Calculated properties

compound, symmetry, theory, remark, calculated widest gap near the Fermi level [eV]
Cu2CdGeTe4, I-42m, GW (G0W0@r2SCAN), doubtful, 0.285